Calculated properties

In1 Sc1 Te2 (Cm, no. 8) by PET-OMat-S (machine-learned potential) -> average volume per atom 31 Å^3/atom
vanadium monohydride (Cccm, no. 66) by DFT (LDA) -> average volume per atom 8 Å^3/atom
Ge1 Pb1 Si4 (Cm, no. 8) by DFT (LDA) -> average volume per atom 22 Å^3/atom
Cd4 Hg1 S1 Se4 (R3m, no. 160), (0001) in-plane biaxial strain of +1.6% by SOGGA -> average volume per atom 28 Å^3/atom